Q: What does rev-vdW-DF2//r2SCAN+rVV10 give for the etch step *Al + *NH2 + HCl(g) → *Al-Cl + NH3(g) (HCl turning NH2 into NH3; once the site has reacted with 1 HCl) on AlN(10-10) surface passivated with one fluorine atom on every top-layer aluminum and one hydrogen atom on every top-layer nitrogen (0.93 nm² surface cell) (remark: not checked against measurements; includes the relief of any strain from the step before)?
A: The net energy change from isolated reactants to isolated products is -0.64 eV and the reaction energy ΔE_r (free reactants to adsorbed products, desorption excluded) is -0.46 eV.